Simulation summary

crystal; space group; case; method; remark; magnetic moment [μ_B/atom]
(101) Ti4NbGa3 surface; I4/mcm; 11.2 Å film; HSE06; -; 0.42
(100) TiV2Mn surface; Immm; 4.4 Å film; PBEsol; doubtful; 0.50
(11-20) NiAg2Cu4 surface; R3m; 6.6 Å film; PBEsol; -; 0.05
MnFe3Co2; Cmmm; -; HSEsol; -; 2.60